formula & space group & system & method & remark & result \\
\hline
a vacancy of W in amorphous Ta40W35Si25 & - & mean over sites & r2SCAN meta-GGA & not checked against measurements; a learned potential made the glass; only 2 sites gave a value; sites were chosen for an easy hop of the host's atom & energy of formation with respect to bulk W 1.68 eV \\
amorphous Al2O3 with 7.2 OH per nm² & - & reaction Mo(MeCp)(CO)2(NO) → Mo(MeCp)(CO)(NO)* + CO (Mo(MeCp)(CO)2(NO) = dicarbonyl(methylcyclopentadienyl)(nitrosyl)molybdenum) at a full inhibitor layer of acetylacetone (enol) (bound by Hacac + OH* → C5H7O2* + H2O; 3.6 per nm²), 1.11 nm² cell & HSE06-D3(BJ)//r2SCAN+rVV10 & not checked against measurements; a surface atom is drawn up, over an unknown barrier; one patch of a glass that a learned potential made; the slab has a lower form & adsorbed-product state energy with respect to the isolated reactants 1.29 eV; reaction energy from the separated reactants to the separated products 1.45 eV \\
zinc blende GaAs & No. 216 & substitutional Cu impurity at the Ga site, most stable configuration of each charge state & DD-r2SCAN & - & lowest eigenvalue of the elastic dipole tensor in charge state -1, with the Fermi level at the VBM (positive for lattice expansion) -5.5 eV; P$_{2}$ (principal elastic dipole components ordered P$_{1}$ ≤ P$_{2}$ ≤ P$_{3}$, positive = expansive), q = -1, E$_{F}$ = E$_{VBM}$ -0.7 eV; maximum principal elastic dipole, charge -1, E$_{F}$ − E$_{VBM}$ = 0 (positive for expansion) -0.7 eV \\
polar orthorhombic (Pca21) HfO2 with Ba on 6.25% of the cation sites and Mo on 6.25% of the cation sites & - & stress-free, one quasi-random Hf28Ba2Mo2O64 cell, single domain, axis 1 the long one and 3 along the polarization as counted from fluorite & r2SCAN meta-GGA & not checked against measurements & piezoelectric strain coefficient d33,f of a laterally clamped film, along c -8.10 pm/V \\
AlN(10-10), with one F on each top Al and one H on each top N & - & surface Al atom (bonded to F and 3 N; 1.6 Å below the surface's top heavy atom; one of 6 alike) & HSE06 ΔSCF on r2SCAN+rVV10 geometries & its lab check passed, but had no case like this; its calibration, in a metal, may not carry over & Al 2p3/2 core-electron binding energy (CEBE) relative to vacuum after calibration to a single measured line 80.33 eV \\
amorphous HfO2 between TiN(001) electrodes with 5.2 more O per nm² & - & added Si atom (bonded to 2 O at 1.66 to 1.68 Å and 2 N at 1.74 to 1.77 Å; 0.9 Å outside the electrode's outer plane) at Si on Ti's site (0.9 Å outside the electrode's outer plane) in a stack & LAK ΔSCF on r2SCAN geometries & atoms' shifts narrowly missed their lab check; one small model of the interface; the stack has a lower, rebuilt form; includes a wider rearrangement of the stack; atoms move off their sites; the oxide's binding energies are probably too high & Si 2p core-level binding energy referenced to E$_{F}$ and calibrated against one experimental peak 101.64 eV \\
Lu3BC3 & Cmcm & r2SCAN structure, axes a < b < c & HSE06 + Boltzmann transport with a constant mean free path & the same calculation in r2SCAN missed its lab check & apparent Hall density at T = 295 K based on the magnitude of the average R$_{H}$ 0.713 ×10²² cm⁻³; μ$_{H}$/λ at 295 K (mean free path λ in nm) 1.06 cm²/(V s) \\
dissociative electron attachment to gas-phase TiClI yielding Cl⁻ and TiI & - & - & B2GP-PLYP-D3(BJ)//ωB97X-D3(BJ) & not checked against measurements & thermochemical onset at 0 K 1.54 eV \\
Mg-doped, O-deficient tetragonal ZrO$_{2}$ (P42/nmc) with Mg on 9.38% of cation sites and compensating vacancies on 4.69% of O sites & - & zero pressure, one Zr$_{29}$Mg$_{3}$O$_{61}$ SQS & HSE06 hybrid DFT & not checked against measurements; the tetragonal cell is distorted, and is tetragonal only on average & calculated bandgap energy (counting any defect levels) 5.74 eV \\
antipolar Pbca-HfO$_{2}$ with 3.12% of the host cations replaced by barium and 1.56% of the oxygen sites left vacant to compensate & - & film constrained in plane to the (111) net of the polar phase, biaxially strained by 0%, own lowest-energy orientation, alloy modeled by one Hf$_{31}$BaO$_{63}$ SQS & r2SCAN+rVV10 & not checked against measurements & pseudocubic short-axis length 5.010 Å; pseudocubic lattice parameter b$_{pc}$, with a$_{pc}$ ≤ b$_{pc}$ ≤ c$_{pc}$ 5.080 Å; longest edge of the pseudocubic cell 5.249 Å \\
ZnInGaO$_{4}$ & No. 160 & substitutional Ag impurity at the In site & DD-RSH-CAM & - & zero-phonon line energy E$_{ZPL}$ for capture of a hole by the defect with charge -1 2.63 eV; relaxation energy for hole capture in charge state -1 0.91 eV; average phonon energy ⟨ħω⟩ for hole trapping at a defect of charge -1 43 meV; Huang–Rhys factor S (lower bound, hole capture, q = -1) 21.1; classical nonradiative hole-trapping barrier (defect charge -1 before capture) 0.81 eV; free-to-bound emission peak (radiative hole capture, initial q = -1) 1.72 eV \\
isolated system of one neutral silicon atom and one neutral titanium atom & - & lowest state found, positive when the dipole vector (− to +) points toward Ti & scalar-relativistic r2SCAN & - & μ(R = 0.45 Å) 5.36 D; μ(R = 0.5 Å) 5.34 D; μ(R = 0.6 Å) 4.50 D; μ(R = 0.7 Å) 2.08 D; μ(R = 0.8 Å) 2.09 D; μ(R = 0.9 Å) 3.07 D \\
rock salt AlN with Mg on 12.5% of the cation sites and Si on 12.5% of the cation sites & - & stress-free, one quasi-random Al36Mg6Si6N48 cell & HSE06 on r2SCAN+rVV10 geometries & not checked against measurements & VBM relative to wurtzite, aligned at the anions 0.06 eV; CBO with respect to the wurtzite phase (anion-aligned, positive if higher than in wurtzite) 0.74 eV \\
C54 TiSi2(001) with 3.8 Cl atoms per nm², deposited at random and annealed & - & mean of 2 samples, 157 Å² surface cell, with a the shortest axis and c the longest & PBEsol + Boltzmann transport & the same calculation in r2SCAN missed its lab check on pure metals; the bare face reconstructs in this cell; the samples are probably one ordered structure & 1 − p, with p the Fuchs specularity parameter (0 for specular reflection) 0.323; ⟨Δρ·d⟩ per surface, average over current directions, thick film 5.33 μΩ cm nm; Δρ·d per surface, thick-film limit, I ∥ [100] 4.98 μΩ cm nm; Δρ·d per surface, thick-film limit, I ∥ [010] 5.68 μΩ cm nm \\
isolated system of one neutral strontium atom and one neutral hafnium atom & - & most stable electronic state found within the spin-unrestricted approach & scalar-relativistic r2SCAN & - & mean-square total spin ⟨S²⟩ at a distance of 0.8 Å 2.01; mean-square total spin ⟨S²⟩ at a distance of 0.9 Å 2.01; mean-square total spin ⟨S²⟩ at a distance of 1 Å 0.00; mean-square total spin ⟨S²⟩ at a distance of 1.1 Å 0.00; mean-square total spin ⟨S²⟩ at a distance of 1.2 Å 2.01; mean-square total spin ⟨S²⟩ at a distance of 1.3 Å 6.01 \\
polar orthorhombic (Pca21) ZrO2 with Si on 6.25% of the cation sites and uncompensated vacancies on 1.56% of the O sites & - & stress-free, one quasi-random Zr30Si2O63 cell, single domain, axis 1 the long one and 3 along the polarization as counted from fluorite & r2SCAN meta-GGA & not checked against measurements & elastic constant C$_{11}$ 299 GPa; elastic constant C$_{22}$ 364 GPa; elastic constant C$_{33}$ 363 GPa; elastic constant C$_{23}$ 125 GPa; elastic constant C$_{13}$ 94 GPa; elastic constant C$_{12}$ 115 GPa \\
α-SnO & No. 129 & Ag interstitial & HSE06 + a hydrogenic model with r2SCAN's band mass & an unsure finite-size correction; a lower state may be missing; less sure for a partly filled d or f shell; this method missed its lab check & (0/+1) donor level above the valence band 0.33 eV; donor ionization energy (0/+1) 0.01 eV \\
isolated system of one neutral phosphorus atom and one neutral iodine atom & - & lowest-energy state found, zero impact parameter, as a function of c.m. collision energy & scalar-relativistic MP2 & not checked against measurements & apsis of the collision at 1 eV 1.884 Å; apsis of the collision at 3 eV 1.799 Å; apsis of the collision at 10 eV 1.628 Å; apsis of the collision at 30 eV 1.404 Å; apsis of the collision at 100 eV 1.098 Å; apsis of the collision at 300 eV 0.822 Å \\
amorphous oxide with a metal composition of In:Ga:Zn = 2:2:1 & - & In atom (with a share of the trapped electrons; neighbours O at 2.10, 2.33, 2.44 and 2.46 Å; nearest metal Zn at 2.66 Å; 3.22 Å from the defect) at interstitial H (charge -1; as a hydroxyl; nearest metals In at 2.5 Å, Zn at 2.5 Å, In at 2.9 Å, Zn at 3.0 Å and In at 3.2 Å) & r2SCAN meta-GGA & not checked against measurements; a learned potential made the glass; metals trap two of the electrons, and in HSE06 such forms are almost never as stable as charge +1; includes a lasting rearrangement of the glass; without the cell's charged background, about 0.2 eV higher per unit of positive charge; with the core hole its sign may differ & initial-state chemical shift of the In 1s binding energy from its mean in the defect-free film 0.11 eV; defect-induced initial-state shift in the In 1s binding energy of the same atom -0.05 eV \\
Al & No. 225 & Ga_Al at the (111) CTB, vs. its position in the bulk host & r2SCAN (VASP) & not checked against measurements & site energy ΔE in a hexagonal (ABA) stacking environment, 0.0 Å from the central plane of the planar defect -0.036 eV; E$_{seg}$ (cubic stacking, 2.3 Å from the fault midplane) 0.004 eV; E$_{seg}$ (cubic stacking, 4.6 Å from the fault midplane) -0.007 eV; E$_{seg}$ (cubic stacking, 6.9 Å from the fault midplane) -0.006 eV \\
the gas-phase dissociation Co(SiH3) → Co + SiH3 & - & - & PBE0-D3(BJ)//ωB97X-D3(BJ) & not checked against measurements & bond dissociation energy at 0 K 2.39 eV \\
amorphous SiO$_{2}$ sandwiched between Ru(0001) electrodes with 1.1 additional O atoms/nm² & - & O atom (bonded to 1 Si at 1.58 Å and 1 Ru at 2.00 Å with an angle of 119°; 2.0 Å into the amorphous SiO2 from the electrode's outer plane) in a stack & r2SCAN ΔSCF & atoms' shifts narrowly missed their lab check; one small model of the interface; the shift's zero is unsure by a few tenths of an eV & core-level shift (CLS) of O 1s from its mean binding energy in amorphous SiO$_{2}$ between 3 and 5.5 Å from the metal -2.15 eV \\
β-Si$_{3}$N$_{4}$(0001) with surface group densities of 6.0 nm⁻² (OH) and 6.0 nm⁻² (NH) & - & reaction O-H* + HfI4 → O-HfI3* + HI, A = 1.50 nm² per cell & rev-vdW-DF2//r2SCAN+rVV10 & r2SCAN+rVV10 missed its lab check on barriers; a lower path may exist; includes a surface proton's move; the slab has a lower form & ΔE‡ (from the adsorbed state) 1.52 eV \\
pristine (010) facet of Pnma NiSi (smallest lattice constant b) & - & surface Ni atom (bonded to 4 Si, and to Cl of the adsorbate; 0.1 Å above the adsorbate-free surface's top heavy atom) beside reacted PCl3 (split into Cl2P (on Ni and Si) and Cl (on Si)), θ = 0.89 nm⁻² & PBEsol ΔSCF on r2SCAN+rVV10 geometries & its lab check passed, but had no case like this; the thin slab distorts; the surface is metastable, as it has a lower form; other products may be lower & nickel 2p3/2 core-electron binding energy shift (ΔCEBE) from the same level in the substrate -0.86 eV \\
dissociative electron attachment to gas-phase GeH$_{2}$(C$_{2}$H$_{4}$) yielding H⁻ and GeH(C$_{2}$H$_{4}$) & - & - & PBE0-D3(BJ)//ωB97X-D3(BJ) & not checked against measurements & thermochemical onset at 0 K 2.18 eV \\
3C-SiC & F-43m & W on C's site, charge +4, W relaxed off the site, like an interstitial beside a vacancy, no free-carrier scattering, 1e20 defects/cm³ & r2SCAN + T-matrix and Boltzmann transport & this method missed its lab check on dopants that give free carriers; the defect's scattering is probably a little low; may not be converged in the phonon mesh & reduction in lattice thermal conductivity at 300 K 79 %; increase in inverse thermal conductivity at 300 K 7.6 m K/kW \\
SiO$_{2}$ (amorphous) & - & reaction Si-O + HF → Si-F + H-O of one molecule with one Si-O bond, single typical site: bond length 1.62 Å, Si under attack with 4 O neighbors, departing O with 2 Si neighbors and a bond angle of 128° & transition-state theory on r2SCAN+rVV10 & not checked against measurements; a learned potential made the glass; no tunnelling or back reaction & log10(A/s⁻¹) at 900 °C (ZPE term included in A) 12.2 \\
amorphous HfO$_{2}$ with 6.7 × 10¹⁴ OH cm⁻² originally, after conversion of 1.7 × 10¹⁴ cm⁻² of them to Br & - & surface area of 1.20 nm² per cell & r2SCAN+rVV10 & a rebuilt layer, which a real surface needn't reach; one patch of a glass that a learned potential made & number of back bonds broken in the simulation cell 1 \\
CH$_{2}$C(CH$_{2}$)NC(CH$_{3}$)NC(CH$_{2}$)CH$_{2}$* -> CH$_{2}$C(CH)NC(CH$_{3}$)NC(CH$_{2}$)CH$_{2}$* + H* on δ-Ni$_{2}$Si(100) with Ni termination, in the b < a < c setting & - & - & rev-vdW-DF2 & not checked against measurements & reaction energy with each species adsorbed separately 0.58 eV \\
wurtzite GaN & P63mc & Sb on N's site, charge +2, spin 1, about C1 symmetry, nucleus: Ga with 3 N at 1.89 to 1.90 Å and 1 Sb at 2.51 Å, 2.51 Å from the atom with the most spin & PBEsol on HSE06 geometries & the ground state is unsure & C$_{Q}$(⁶⁹Ga) 53.8 MHz; spin density integrated over the atom's Voronoi cell 0.094 electrons \\
wurtzite AlN with Ca on 2.08% of the cation sites and O on 2.08% of the anion sites & - & stress-free, one quasi-random Al47CaN47O cell & HSE06 hybrid DFT & not checked against measurements & a-axis lattice parameter 3.118 Å; lattice constant c 4.977 Å \\
Zr$_{2}$Ag & No. 139 & - & RPBE + Boltzmann transport with electron-phonon scattering & the same calculation in r2SCAN missed its lab check & a-axis phonon-limited resistivity at 295 K 29.4 μΩ·cm; phonon-limited electrical resistivity along c at 295 K 20.0 μΩ·cm; resistivity due to phonon scattering at T = 295 K (1/σ$_{avg}$, with σ averaged over directions) 25.4 μΩ·cm; carrier mean free path of the electrons at 295 K, as the ρλ product over the electron-phonon resistivity 6.32 nm \\